Calculated properties

| Compound | Space group | Theory | log-log slope of magnetic moment versus volume | Bulk modulus of elasticity [GPa] |
|---|---|---|---|---|
| Pt3CoSc2Si4 | P-4m2, No. 115 | r2SCAN | 12.0 | 156 |
| Ba3Fe2RuO9 | P63mc | r2SCAN+U | 0.02 | 126 |
| V2Se | C2/m, No. 12 | r2SCAN | 2.89 | 79.3 |
| Ir2NiSi | I4/mcm | r2SCAN | 3.55 | 276 |
| MnPdRhSe4 | Cm | r2SCAN | 0.38 | 63.8 |
| Fe3Rh4Ga | P4/mmm | r2SCAN | 0.28 | 215 |
| Co8MnY3 | R3m, No. 160 | r2SCAN | 0.83 | 119 |
| Ga4Ir2CoCa | R-3m, No. 166 | r2SCAN | 1.62 | 93.3 |
| Y8CS3 | R-3m | r2SCAN+rVV10 | 1.33 | 63.4 |
| GaMn4Se8 | F-43m, No. 216 | r2SCAN | 0.49 | 50.9 |
| Al3Co5 | Cmmm, No. 65 | r2SCAN | 0.56 | 189 |
| doubly ordered perovskite WNiYNaO6 | - | r2SCAN+U | 0.01 | 150 |
| FeSrF5 | P21/c, No. 14 | r2SCAN+U | 0.00 | 63.3 |
| Pd9CaBa2 | R-3m, No. 166 | r2SCAN | 13.9 | 97.2 |
| Nb2La2Ge2N | I4/mmm, No. 139 | r2SCAN | 1.31 | 99.7 |
| ZnPt2TiLa | I-4m2, No. 119 | r2SCAN | 2.83 | 123 |